DFT results

crystal; symmetry; functional; remark; Th2NAsO–Th2PAsO mixing energy (P2/m endmembers as reference) [meV/atom]
monoclinic Th4PNAs2O2; Pm; optB88-vdW; doubtful: it includes the strain energy of another functional's geometry; 65.11